[HSE06 on r²SCAN geometries] amorphous InGaZnO4, O atom (bonded to 2 Ga and 1 Zn at 1.82 to 1.92 Å), defect-free, quenched sample 8 (remark: such values missed their lab check; a learned potential made the glass): nuclear quadrupole coupling constant C_Q of ¹⁷O = 5.06 MHz
[r2SCAN] amorphous indium gallium zinc oxide with an atomic ratio of In:Ga:Zn = 1:3:2, O atom (bonded to 2 In and 2 Zn at 1.97 to 2.26 Å), defect-free quenched configuration #7 (remark: such values missed their lab check; a learned potential made the glass; the sign means little, as η is near 1): nuclear quadrupole coupling constant C_Q of ¹⁷O = 1.41 MHz, quadrupolar asymmetry = 0.95
[HSE06 on r²SCAN geometries] a-InGaO (In:Ga = 1:1), O atom (bonded to 2 In and 2 Ga; 3.06 Å from the defect) at an O vacancy holding one H (charge -1; as H on metal; the missing O was bonded to 1 In and 2 Ga; nearest metals In at 1.5 Å, Ga at 1.7 Å, Ga at 2.7 Å, Ga at 3.5 Å and In at 3.7 Å) (remark: such values missed their lab check; a learned potential made the glass; metals trap two of the electrons, and in HSE06 such forms are almost never as stable as charge +1): nuclear quadrupole coupling constant C_Q of ¹⁷O = -2.57 MHz
[HSE06 on r²SCAN geometries] amorphous indium gallium zinc oxide with an atomic ratio of In:Ga:Zn = 5:1:3, O atom (bonded to 3 In and 1 Ga at 2.13 to 2.20 Å), defect-free quenched configuration #4 (remark: such values missed their lab check; a learned potential made the glass): nuclear quadrupole coupling constant C_Q of ¹⁷O = -1.88 MHz
[LAK on r²SCAN geometries] amorphous indium gallium zinc oxide with an atomic ratio of In:Ga:Zn = 2:3:1, O atom (bonded to 1 In, 1 Ga and 1 Zn; 3.45 Å from the defect) at interstitial H (charge -1; as H on metal; nearest metals Zn at 1.6 Å, Ga at 2.6 Å, Ga at 2.7 Å, Ga at 3.1 Å and Ga at 3.1 Å) (remark: such values missed their lab check; a learned potential made the glass; usually not the lowest form at this charge; the sign means little, as η is near 1): nuclear quadrupole coupling constant C_Q of ¹⁷O = -4.38 MHz
[r2SCAN] amorphous indium gallium zinc oxide with an atomic ratio of In:Ga:Zn = 5:1:6, O atom (bonded to 1 In and 2 Zn; 3.20 Å from the defect) at interstitial H (charge -1; as a hydroxyl; nearest metals Zn at 2.4 Å, Ga at 2.5 Å, Zn at 2.6 Å, In at 2.8 Å and In at 3.0 Å) (remark: such values missed their lab check; a learned potential made the glass; it may ionize in a larger cell; metals trap two of the electrons, and in HSE06 such forms are almost never as stable as charge +1): nuclear quadrupole coupling constant C_Q of ¹⁷O = 4.31 MHz, quadrupolar asymmetry = 0.43
[r2SCAN] amorphous In-Ga-Zn oxide (In:Ga:Zn = 3:2:1), O atom (bonded to 3 In and 1 Zn; 3.00 Å from the defect) at an O vacancy holding one H (charge +1; as H on metal; the missing O was bonded to 2 In and 2 Ga; nearest metals In at 2.0 Å, Ga at 2.3 Å, In at 2.3 Å, Ga at 2.4 Å and In at 2.9 Å) (remark: such values missed their lab check; a learned potential made the glass): nuclear quadrupole coupling constant C_Q of ¹⁷O = -2.62 MHz, quadrupolar asymmetry = 0.49
[r2SCAN] amorphous indium gallium zinc oxide with an atomic ratio of In:Ga:Zn = 2:1:2, O atom (bonded to 1 In and 2 Zn; 3.71 Å from the defect) at an O vacancy (charge 0; the missing O was bonded to 1 In and 3 Zn; nearest metals Zn at 1.5 Å, Zn at 1.6 Å, In at 2.0 Å, Zn at 3.1 Å and Ga at 3.6 Å) (remark: such values missed their lab check; a learned potential made the glass): nuclear quadrupole coupling constant C_Q of ¹⁷O = 5.17 MHz, quadrupolar asymmetry = 0.72